First-principles data

r2SCAN with semicore states predicts that an O atom (bonded to 3 In and 1 Zn at 1.95 to 2.29 Å) in amorphous 2:1:2 indium-gallium-zinc oxide (defect-free, melt-quenched sample 3) (remark: such values missed their lab check; a learned potential made the glass) has a ¹⁷O NMR quadrupolar coupling parameter C_Q of -2.33 MHz.
r2SCAN+rVV10 gives a gain peak (mostly the bend of NH bonded to Hf and Si) in the infrared difference spectrum (after less before, reacting groups only, field normal to the surface, 20 cm-1 line width) of the step N-H* + Hf(NEtMe)4 → N-Hf(NEtMe)3* + HNEtMe on α-cristobalite SiO₂(101) slab bearing 4.9 NH₂ per square nanometer of surface (slab model with a cell area of 1.6 nm²) (remark: such values missed their lab check in r2SCAN+rVV10; one of several forms of this termination; the product may have lower forms) a ν̃_harm of 1052 cm-1.
optB88-vdW//r2SCAN+rVV10 gives tricarbonyl(trimethylenemethane)ruthenium adsorbed on a full inhibitor layer of butylphosphonic acid (bound by BuPO3H2 + OH* → PC4H10O3* + H2O; 3.3 per nm²) on amorphous HfO2 with 6.7 OH per nm² (1.19 nm² cell) (remark: not checked against measurements; one patch of a glass that a learned potential made) a molecular ΔE_ads (negative for binding) of -0.77 eV.
r2SCAN+rVV10 predicts that La/Ta co-doped tetragonal HfO₂ (P42/nmc) with 12.5% La and 12.5% Ta on the cation sites (zero pressure, one Hf₂₄La₄Ta₄O₆₄ SQS) (remark: this method missed its lab check; the tetragonal cell is distorted, and is tetragonal only on average) has a mean static dielectric constant at fixed strain of 34.6, a lowest principal static dielectric constant at constant strain of 21.6, a middle eigenvalue of the static dielectric tensor at fixed strain of 38.8 and a largest principal static εr at constant strain of 43.5.
ωB97X-D3(BJ) predicts that the ligand-exchange pathway from Ta(CH₃O)₅ + AlH₃ to TaH(CH₃O)₄ + AlH₂(CH₃O) in the gas phase has a ΔSr(T = 298 K, P = 1 bar) of 26.1 J/(mol K) and a zero-point energy difference (products minus reactants) of 5.9 kJ/mol.
G0W0 from r2SCAN + r2SCAN relaxation energies gives an interstitial W atom in ordered PbZr₀.₅Ti₀.₅O₃ (R3m) (remark: a lower state may be missing; spin-orbit coupling matters here, and is left out; less sure for a partly filled d or f shell; an unsure finite-size correction; the host's gap is unsure; not converged with the cell's size; not checked against measurements) an ε(+6/+4) − Ev of 2.26 eV.
rev-vdW-DF2 gives CH₃N(CH₃)CHCN(CH₃)CH₃_ads on cobalt (0001) (remark: this method missed its lab check) an E_form (ref. CH₄(g), NH₃(g), H₂(g)) of 5.09 eV.
PBEsol on HSE06 geometries gives N on C's site next to a vacancy of Si in 3C-SiC (F-43m) (3C polytype, charge 0, spin 3/2, about C3v symmetry, nucleus: C with 3 Si at 1.84 Å, with the most spin, mean of 3 alike) (remark: a state with opposed spins is lower; not HSE06's ground state) a ¹³C isotropic hyperfine parameter a_iso of 28.8 MHz, a ¹³C anisotropic hyperfine parameter b (A∥ = a + 2b) of 18.8 MHz and a ∫(ρ↑ − ρ↓) dV over the atom's Voronoi cell of 0.674 electrons.
PBEsol + SOC + Landauer transport gives the P-decorated Σ3(112)/[11̄0] STGB in fcc-Ir (interstitial solute, N/A = 2.76 nm⁻²) (remark: the same calculation in r2SCAN missed its lab check on pure metals' clean boundaries; may not be converged) a ΔγGB (specific resistance change from the clean GB) of -0.102 fΩ m², an area-specific resistance of 0.499 fΩ m², a R̄ of 48.7 % and a Landauer conductance per unit cross-sectional area of 0.9748 ×10¹⁵ S/m².
PBE0-D3(BJ)//ωB97X-D3(BJ) predicts that the gas-phase dissociative ionization e⁻ + WCp(CO)2(NO) → W(CO)2(NO)⁺ + Cp + 2 e⁻ (remark: not checked against measurements) has a thermochemical reaction threshold ΔE(0 K) of 12.60 eV.
r2SCAN+rVV10 gives Mo(NtBu)2(NMe2)2 adsorbed on Si0.5Ge0.5(100)-(2×1), with one H on each dimer atom (intact molecule, surface coverage 0.41 nm^-2) (remark: not checked against measurements; one random arrangement of the alloy) an E_ads (negative for stable adsorption) of -0.71 eV.
r2SCAN + Boltzmann transport with a constant relaxation time gives alpha-Ti (P6₃/mmc) (DFT-r2SCAN optimised crystal structure) (remark: this method missed its lab check on Hall coefficients for a constant mean free path; the lattice has imaginary phonons at 295 K in one or more functionals) a low-field Hall coefficient R0 for H ∥ a at T = 295 K of -1.35 ×10⁻¹⁰ m³/C, a low-field ordinary Hall coefficient RH at 295 K for B ∥ c of 1.05 ×10⁻¹⁰ m³/C and a low-field ordinary Hall constant at 295 K, averaged over field directions (positive if hole-like) of -0.549 ×10⁻¹⁰ m³/C.
PBE0-D3(BJ) gives the gas-phase reaction SiMe3(NEt2) → SiHMe3 + EtN=CHMe an absolute value of the TS imaginary frequency of 656 cm-1, a transition-state C-H bond length (bond being broken) of 2.010 angstrom, a transition-state Si-N bond length (bond being broken) of 1.893 angstrom and a RTS(Si-H) for bond formation of 1.734 angstrom.
rev-vdW-DF2 predicts that AlCl₂F(a) → AlCl₂(a) + F(a) on CoAl(110)-Al/Co (remark: this method puts whole depositions too far uphill) has a reaction energy with each species adsorbed separately of 0.61 eV.
r²SCAN gives monoclinic (P21/c) HfO2 with Y on 6.25% of the cation sites and Ta on 6.25% of the cation sites (stress-free, one quasi-random Hf28Y2Ta2O64 cell) (remark: not checked against measurements) a calculated bandgap energy (counting any defect levels) of 4.10 eV.
r2SCAN + transition-state theory predicts that interstitial H in a non-crystalline In-Ga-Zn mixed oxide (In:Ga:Zn = 2:1:1 by moles of metal) (model 5 (171 atoms/cell)) (remark: a learned potential made the glass; the activation energy is too high, to judge by measurements) has a lg(D / cm² s⁻¹) at 100 °C for q = +1 of -21.9, a lg(D / cm² s⁻¹) at 200 °C for q = +1 of -17.5, a lg(D / cm² s⁻¹) at 300 °C for q = +1 of -14.7 and a lg(D / cm² s⁻¹) at 400 °C for q = +1 of -12.7.
ωB97M-V/SMD//B3LYP-D4 gives Si–O bond scission via acidic hydrolysis with H₃O⁺(aq) in the SiF₃–OB(OH)₂ cluster model of borosilicate glass (extra explicit waters: 3, etchant: 1 M, mechanism: associative) (remark: this method missed its lab check; probably too high, as the hydronium must stay beside the bond) a ΔGPC relative to isolated reactants (T = 25 °C) of 39.4 kJ/mol.
HSE06 predicts that self-trapped holes (a peroxide at charge +2) in amorphous In-Ga-Zn oxide (In:Ga:Zn = 10:1:1) (on atoms within a few Å of an O site at the top of the valence band, originally bonded to Zn at 1.91 Å, In at 2.09 Å, In at 2.11 Å) (remark: a learned potential made the glass; not checked against measurements, and a related check on crystals missed; one site in one model) has an Ec − ε(+2/0) of 1.12 eV and an ε(+2/0) − Ev of 0.89 eV.
r²SCAN predicts that a Zn atom (with a share of the trapped electrons; neighbours O at 1.95, 2.01 and 2.05 Å; nearest metal In at 2.64 Å; 5.38 Å from the defect) at interstitial H (charge -1; as a hydroxyl; nearest metals Ga at 2.5 Å, In at 2.8 Å, Zn at 3.1 Å, Ga at 3.2 Å and Zn at 5.4 Å) in low-density amorphous InGaZnO₄ (5.24 g/cm³) (remark: not checked against measurements; a learned potential made the glass; it may ionize in a larger cell; metals trap two of the electrons, and in HSE06 such forms are almost never as stable as charge +1; includes a lasting rearrangement of the glass; without the cell's charged background, about 0.2 eV higher per unit of positive charge; with the core hole its sign may differ) has a Zn 1s BE shift (initial state only) vs. mean Zn BE of the defect-free film of 0.41 eV and an initial-state Zn 1s core-level binding energy shift relative to the same atom in the defect-free structure of 0.22 eV.
rev-vdW-DF2 gives SiH₄(ad) on a Ru(0001) slab preloaded with 1.9 acac ligands per nm² (1.59 nm² cell, acac: acetylacetonate) (remark: an adsorbed state may be short-lived; it may split as it lands) a sum of net atomic Bader charges over the adsorbate of 0.13 e, a ΔWF on adsorption of -0.08 eV and a highest-frequency harmonic mode of the adsorbate of 2192 cm-1.
r²SCAN gives Ge (Fd-3m) with P on 3.12% of the Ge sites (1.4×10²¹ cm⁻³) (periodic array of neutral dopants, at the undoped r2SCAN lattice, no spin-orbit coupling, conduction band edge taken at L) (remark: the same calculation in HSE06 missed its lab check; the sampled k-points may miss some valleys) an electron effective mass from the plasma frequency of 0.207 m₀ and an unscreened Drude plasma energy of 3.02 eV.
ωB97M-V//PBE0-D3(BJ) gives the gas-phase reaction ZrCp(NH2)3 → ZrCp(NH2)2 + NH2 (remark: not checked against measurements) a DH_298 (bond dissociation enthalpy) of 395.4 kJ/mol, a Gibbs free energy of reaction at 298 K and 1 bar of 344 kJ/mol, a Gibbs free energy of reaction at 500 K and 1 bar of 310 kJ/mol and a Gibbs free energy of reaction at 700 K and 1 bar of 278 kJ/mol.
RPBE ΔSCF on r2SCAN+rVV10 geometries gives a surface Al atom (bonded to 6 Ni and 2 Al, and to N of the adsorbate; 0.3 Å above the adsorbate-free surface's top heavy atom; one of 2 alike) beside intact adsorbed Al(NMe2)3 on bare NiAl(110) (coverage 1.08 per nm²) (remark: its lab check passed, but had no case like this) an Al 2p3/2 CLS relative to the substrate component of 0.28 eV.
LAK + a wind-force scattering model gives the vacancy-mediated jump of one Re solute atom into an adjacent vacant Mo site in Mo (Im3̄m) (jump distance 2.73 Å, fractional displacement (0.5, 0.5, 0.5)) (remark: the same calculation in r2SCAN missed its lab check; the scattering model may not suit this case; its sign is often wrong in transition metals) a wind effective valence times resistivity, K, with the current parallel to the atomic jump (negative sign for a wind force along the electron flow) of 58 μΩ cm.
r2SCAN+rVV10 predicts that methylsilane adsorbed on Si(100)-(2×1) with two Cl per dimer, one on each dimer atom (1.18 nm² periodic slab model) (remark: not checked against measurements) has a molecular ΔE_ads (negative for binding) of -0.20 eV.
r2SCAN+rVV10 gives an adsorbed Cu4 cluster on the basal plane of monolayer 1T-SnS₂ (remark: this method missed its lab check; reactions weren't searched for, so a lower one may exist) an energy of the surface-bond-breaking configuration relative to the lowest-energy intact configuration of -2.18 eV.
LAK on r2SCAN geometries predicts that an In atom (bonded to 5 O; 3.90 Å from the defect) at an O vacancy (charge +2; the missing O was bonded to 3 In and 1 Zn; nearest metals In at 2.4 Å, In at 2.6 Å, Zn at 2.6 Å, In at 2.7 Å and In at 3.3 Å) in amorphous 4:1:1 indium-gallium-zinc oxide (remark: such values missed their lab check, which had only other elements; a learned potential made the glass; the sign means little, as η is near 1) has a C_Q(¹¹⁵In) of -141 MHz.
harmonic transition-state theory on rev-vdW-DF2 gives the reaction MoNI* → MoI* + N* on Mo/N-terminated β-Mo2N(001) (remark: this method missed its lab check on barriers; the barrier may be far too high, as the path may not begin at the reactant's lowest pose) a log10 k_fwd (s⁻¹) at 200 °C of 0.5, a log10 k_fwd (s⁻¹) at 300 °C of 2.6, a log10 k_fwd (s⁻¹) at 400 °C of 4.2 and a base-10 logarithm of the per-site reverse rate constant in s⁻¹ at 300 °C and unit coverages of 6.6.
r²SCAN gives Pd/Si-terminated Fe2P-type Pd2Si(0001) under a thin melt-quenched TiN layer (layer of 44 atoms per nm², mean of 2 samples, cut with its top layer 1.75 Å above the next (Pd/Si) layer, termination variant 1, 145 Å² surface cell) (remark: a learned potential made the layer) an average interfacial Pd-N bond length (added atoms to substrate) of 2.27 angstrom, an average interfacial Pd-Ti bond length (added atoms to substrate) of 2.96 angstrom, an average interfacial Si-N bond length (added atoms to substrate) of 1.84 angstrom and an average interfacial Si-Ti bond length (added atoms to substrate) of 2.85 angstrom.
scalar-relativistic CCSD(T) predicts that an isolated neutral Al–Ba atom pair (lowest electronic state found, relative to the separated-atom limit) (remark: not checked against measurements) has a V(r = 2.4 Å) of 1.056 eV and a V(r = 2.6 Å) of 0.221 eV.
PBEsol gives Ni grain-boundary diffusion in fcc Ag along the Σ5 (310)[001] symmetric tilt boundary (remark: the same calculation in r2SCAN missed its lab check) a migration energy of the Ni–vacancy pair on Ag sites along [001] of 0.70 eV, a migration energy of the Ni–vacancy pair on Ag sites along [13̄0] of 0.84 eV, an Em of the Ni interstitial/interstitialcy along [001] of 0.72 eV and an Em of the Ni interstitial/interstitialcy along [13̄0] of 1.10 eV.
LDA gives perovskite SrTiO₃ with 1 Ti replaced by Hf in a supercell of 4 formula units ((001) epitaxial film at a biaxial misfit strain of -2%, P4 phase, pseudocubic axes chosen so that a ≤ b) (remark: the same calculation in PBEsol on the r2SCAN+rVV10 structure missed its lab check; for one orientation of the dopants) an ε∞,aa of 5.72, a relative permittivity at optical frequencies for E ∥ b of 5.72 and an ε∞ along c of 5.48.